DFT results

cluster of 6 silver atoms on a bare (10-10)-oriented wurtzite ZnO substrate, without surface reaction by rev-vdW-DF2 (remark: the same calculation in r2SCAN+rVV10 missed its lab check) → energy of the heaped or upright form less the flat-lying form 0.06 eV
amorphous In2O3 (a-In2O3), O atom (bonded to 4 In; 3.06 Å from the defect) (the lower in shift of 2 such) at an O vacancy holding two H (charge 0; as two H on metals; the missing O was bonded to 4 In; nearest metals In at 2.1 Å, In at 2.4 Å, In at 2.7 Å, In at 2.8 Å and In at 3.5 Å) by DFT (r2SCAN) (remark: not checked against measurements; a learned potential made the glass; includes a lasting rearrangement of the glass; with the core hole its sign may differ) → ΔEB(O 1s, initial state) with respect to the pristine-film O average 0.68 eV, initial-state chemical shift of the O 1s XPS binding energy from the same atom's defect-free value -0.01 eV
surface decomposition of SiH3N(CH3)2* to SiH2N(CH3)2* + H* on the Si termination of NiSi2(111) by r2SCAN+rVV10//rev-vdW-DF2 (remark: not checked against measurements) → surface reaction energy ΔE, each adsorbate in its own cell -0.59 eV
clean W(110), (tert-butylimido)tris(dimethylamido)tantalum adsorbed on a full inhibitor layer of aniline (bound by aniline → C6H6N* + ½ H2; 2.0 per nm²), A = 1.48 nm² per cell by optB88-vdW//r2SCAN+rVV10 (remark: not checked against measurements) → molecular E_ads, negative for exothermic adsorption -1.26 eV